Computed values

Formula  Theory  Remark  log10 of the reaction frequency per molecule (s⁻¹) in 100 Pa of co-reactant at 200 °C  log10 of the reaction frequency per molecule (s⁻¹) in 100 Pa of co-reactant at 300 °C  log10 of the reaction frequency per molecule (s⁻¹) in 100 Pa of co-reactant at 400 °C
gas-phase reaction Ta(OMe)5 + HF → TaF(OMe)4 + MeOH  transition-state theory on r2SCAN-D4//PBE0-D3(BJ)  not checked against measurements; the reactants first form a complex; a lower saddle may have been missed; the barrier from the reactants' complex may be much higher  6.7  5.9  5.3